Calculated properties

CoAsP (space group P21/c) by MACE-MPA-0 (machine-learned potential) => θD from elastic constants 535.6 K
Ta6C5 (space group C2/m) by PET-MAD-S 1.6 (machine-learned potential) => θD from elastic constants 415.5 K
Nb6Mn5Ru (space group Immm) by PBEsol => θD from elastic constants 437.9 K
ordered Sc0.75Al0.25N (space group P-43m) by PET-OMat-S (machine-learned potential) => θD from elastic constants 564.6 K
Mg2Cd2Hg4TeSe7 (space group I4mm) by PET-OMat-S (machine-learned potential) => θD from elastic constants 195.3 K
Pb3S2Se (space group P21/m) by PBEsol (remark: doubtful: it relaxed to a cell whose proportions differ from the given one's by over 8%) => θD from elastic constants 218.9 K
ordered AlP0.25As0.5Sb0.25 (space group I-4) by PET-OMat-S (machine-learned potential) => θD from elastic constants 371.1 K
NiCu2Sn4 (space group C2/m) by PBEsol => θD from elastic constants 270.7 K
HfIrCoIn (space group F-43m) by PBEsol => θD from elastic constants 300.3 K
NiPo (space group P63/mmc) by PBEsol => θD from elastic constants 225.2 K
Ta2NbW6Al3 (space group Immm) by PBEsol => θD from elastic constants 257.4 K
Ti2TaSi6 (space group C222) by PET-OMAD-S (machine-learned potential) => θD from elastic constants 581.0 K